r²SCAN-D4/SMD//B3LYP-D4 with no outer waters and a literature proton hydration energy gives [PtCl(OH)3(H2O)2](aq) + H⁺(aq) + Cl⁻(aq) = [PtCl2(OH)2(H2O)2](aq) + H2O (remark: not checked against measurements, and ωB97M-V/SMD's mean absolute error on binding constants is 8.1 log units) a log Keq at 25 °C of 12.9.

r²SCAN+rVV10 gives Hf(OMe)4 adsorbed on bare RuO2(110) (intact molecule, surface coverage 0.85 nm^-2) (remark: the slab's magnetism is unchecked; the slab's magnetism is probably much exaggerated) a shortest Hf-O bond length between adsorbate and surface of 2.23 Å, a shortest O-Ru bond length between adsorbate and surface of 2.01 Å, a maximum change in Hf–O bond length upon adsorption of 0.293 Å, a maximum change in C–O bond length upon adsorption of 0.026 Å and a maximum change in C–H bond length upon adsorption of 0.011 Å.

r²SCAN ΔSCF on r²SCAN+rVV10 geometries gives a Si atom (bonded to 3 C and Cl) of intact adsorbed SiMe3Cl on bare amorphous InGaZnO4 (coverage 0.86 per nm²) (remark: not checked against measurements; one small patch, and a learned potential made the glass; at best metastable, as a reacted form is lower) a Si 2p3/2 binding energy shift relative to Si bonded to 3 C and one Cl in gas-phase SiMe3Cl of 0.56 eV, an initial-state part of the Si 2p3/2 shift (relative to Si bonded to 3 C and Cl in gaseous SiMe3Cl) of 1.54 eV and a final-state (screening) part of the Si 2p3/2 shift (relative to Si bonded to 3 C and Cl in gaseous SiMe3Cl) of -0.98 eV.

r²SCAN ΔSCF on r²SCAN+rVV10 geometries predicts that an F atom (bonded to Mo, and to Rh of the surface; one of 4 alike) of intact adsorbed MoF6 on bare Rh(111) (coverage 1.01 per nm²) (remark: its lab check passed, but had no case like this) has an EB(F 1s) (EF = 0, calibrated to one experimental line) of 683.08 eV.

DFT-r2SCAN predicts that an In atom (with a share of the trapped electrons; neighbours O at 2.09, 2.22, 2.23 and 2.31 Å; nearest metal In at 2.80 Å; 2.11 Å from the defect) at an O vacancy holding one H (charge -1; as H on metal; the missing O was bonded to 3 In; nearest metals In at 2.1 Å, In at 2.1 Å, In at 2.3 Å, In at 3.5 Å and Zn at 3.5 Å) in amorphous In-Zn-O with In:Zn = 1:5 (remark: not checked against measurements; a learned potential made the glass; it may ionize in a larger cell; metals trap two of the electrons, and in HSE06 such forms are almost never as stable as charge +1; without the cell's charged background, about 0.2 eV higher per unit of positive charge; with the core hole its sign may differ) has an initial-state contribution to the In 1s binding energy shift from the average over In atoms in the defect-free film of 0.00 eV and an In 1s BE shift (initial state only, same atom, defective minus pristine) of 0.10 eV.

PBE0-D3(BJ)/SMD//B3LYP-D4 predicts that Si–C acid hydrolysis by H3O⁺(aq) in SiC or SiCO modeled as a Si(CH2SiH3)F2-CH2SiH3 cluster (with 3 extra water molecules treated explicitly, 1 mol L⁻¹ etchant, direct pathway involving no adduct) (remark: this method missed its lab check; probably too high, as the hydronium must stay beside the bond) has an effective activation Gibbs energy at 25 °C (maximum rise above the lowest preceding minimum, reactants included) of 198.7 kJ mol⁻¹ and a log10 of the reaction rate per bond in 1/s from the Eyring equation at 25 °C with 1 M etchant of -22.0.

RPBE on rescaled r²SCAN geometries gives a freestanding 1.49-nm-thick (0001)-oriented thin film of hexagonal Ru (P6_3/mmc) (number of atomic layers: 7, T: 300 K, transport axis: [11-20]) (remark: not checked against measurements) a ballistic conductance divided by width (Gb/W) of 30.3 G₀/nm, a Sharvin conductance per unit area of 1.56 ×10¹⁵ S/m², a bulk-normalized ballistic conductance per area of 1.08 and a conductivity relative to bulk at the same constant relaxation time of 0.908.

HSE06 on r²SCAN+rVV10 geometries predicts that polar orthorhombic (Pca21) Hf0.5Zr0.5O2 with La on 6.25% of the cation sites and compensating vacancies on 1.56% of the O sites ((001) film at +1% biaxial strain, one quasi-random Hf15Zr15La2O63 cell, uniform polarization reversal with the polar and spacer layers swapping roles) has a computed E_gap (at the transition state) of 4.92 eV.

ωB97M-V//ωB97X-D3(BJ) gives the metathesis reaction HfI4 + SiH2Cl2 → HfClI3 + SiH2ClI in the gas phase (remark: not checked against measurements) a molar reaction enthalpy ΔrH at T = 298 K of 0.4 kJ mol⁻¹, a reaction Gibbs free energy (T = 100 °C, p = 1 bar) of -8.8 kJ mol⁻¹, a reaction Gibbs free energy (T = 200 °C, p = 1 bar) of -11.6 kJ mol⁻¹, a reaction Gibbs free energy (T = 300 °C, p = 1 bar) of -14.3 kJ mol⁻¹ and a reaction Gibbs free energy (T = 400 °C, p = 1 bar) of -17.1 kJ mol⁻¹.

DFT-r2SCAN gives near-interface V_O in a SiO2/Si3N4 stack (d = 0.2 Å from interface 2 into a-SiO2, local coordination 2 × Si, EF = EV (a-Si3N4), μ ref. O2 molecule) (remark: one site in one model; not checked against measurements) a formation energy (q = 0) of 4.65 eV.

PBE0-D3(BJ) predicts that the gas-phase reaction SiH3(NSi2H6) + HF → SiH2F(NSi2H6) + H2 (NSi2H6: disilylamido) has a ΔH(298 K) of reaction of -126.9 kJ mol⁻¹ and a ΔS_rxn at 298 K and 1 bar of -14 J/(mol K).

DD-PBE0 on HSE06 geometries gives the carbon interstitial (C_i) in m-ZrO2 (charge +1, spin 1/2, about C1 symmetry, nucleus: O with 1 C at 1.40 Å and 3 Zr at 2.19 to 2.41 Å, 1.4 Å from the atom with the most spin) (remark: this charge is never the stable one) a ¹⁷O isotropic hyperfine coupling constant of -16.0 MHz, a ¹⁷O dipolar hyperfine coupling T (A∥ = a_iso + 2T) of -15.4 MHz, a ¹⁷O NQCC of -6.86 MHz and a local spin population from Voronoi analysis of 0.093 electrons.

RPBE//rev-vdW-DF2 predicts that the conversion of SiH* to H* + Si* on a PtSi(011) slab with Si termination (bulk axes b < a < c) has an Ea from the adsorbed reactant of 0.46 eV.

PBEsol on rescaled r²SCAN geometries gives a freestanding nanowire (growth direction [111], diameter 2.11 nm) of cubic Mo (Im-3m) (longitudinal transport at 300 K, 61 atoms per period) (remark: not checked against measurements; the k-mesh may miscount a channel) a ballistic conductance Gb with EF shifted by -0.2 eV of 51.8 G₀, a ballistic conductance Gb with EF shifted by -0.1 eV of 49.9 G₀, a ballistic conductance Gb with EF shifted by +0.1 eV of 62.2 G₀ and a ballistic conductance Gb with EF shifted by +0.2 eV of 69.7 G₀.

DFT-r2SCAN predicts that polar orthorhombic (Pca21) ZrO2 with In on 12.5% of the cation sites and Nb on 12.5% of the cation sites (stress-free, one quasi-random Zr24In4Nb4O64 cell) (remark: not checked against measurements) has a K_VRH of 167 GPa and a shear modulus (Voigt–Reuss–Hill average) of 94 GPa.

HISS predicts that interstitial hydrogen in amorphous indium gallium zinc oxide (In:Ga:Zn = 2:1:1) (structure 7, 171 atoms per cell, EF = EC, μ = ½E(H2)) (remark: a learned potential made the glass; not checked against measurements) has a min. E_f over sites (charge state +1) of -0.80 eV and a formation energy E_f at the most favorable site for charge -1, with the -1 state restricted to the hydride of 0.41 eV.